We ran r2SCAN+rVV10 on ordered Ge₀.₁₂₅Si₀.₈₇₅ in #115 (-1.5% strain applied along the [001] axis) and found that its elastic strain energy is 1.877 meV/atom and its longitudinal stress in uniaxial tension (+) or compression (−) is -1.914 GPa. When Ca3 In1 N1 in #221 is calculated with r²SCAN (remark: doubtful: two programs disagree under PBEsol), the λ is 0.287. We ran HSE12s on InPdCu2Sn8 in I4/mmm and found that its calculated band gap is 0.0 eV. When Bi2 Ti3 in #166 is calculated with r²SCAN (remark: without LO-TO splitting), the highest Γ-point phonon frequency is 242 cm⁻¹. We ran TM on Be1 Mg1 S4 Zn2 in #156 (remark: doubtful: the cell isn't fully relaxed) and found that its V/N is 19 A^3/atom. We ran r²SCAN on Mg1 Ni1 Pd2 in #123 and found that its lowest Γ-point phonon frequency excluding acoustic modes (imaginary reported as negative) is 58.92 cm⁻¹. We ran rigid-ion Morse (force field) on Mg1 O6 Sc2 Zr1 in #146 and found that its lowest Γ-point phonon frequency excluding acoustic modes (imaginary reported as negative) is 217.1 cm⁻¹. We ran PET-OMAD-S (machine-learned potential) on Pb6 S5 in #12 (under biaxial strain of +2% in the (001) plane, other dimensions fixed) and found that its elastic strain energy is 5.989 meV/atom and its mean biaxial stress (tension positive) is 1.710 GPa. We ran PBEsol on Ag1 Mo1 Pt2 in #123 and found that its ΔHf is -0.2 eV atom⁻¹. We ran MS-PBEl on Cd1 Cu2 S2 Se2 V1 in #42 and found that its total magnetic moment per atom is 0.1 μB/atom. When hcp Fe in P63/mmc (+1.5% biaxial strain in the (11-20) plane, other dimensions held) is calculated with PBEsol, the lowest Γ-point phonon frequency excluding acoustic modes (imaginary reported as negative) is 232.8 cm⁻¹. When La4 N2 S3 in #15 (under uniaxial strain of +3% in the [010] direction, other dimensions fixed) is calculated with PBEsol, the ε(0) is 23.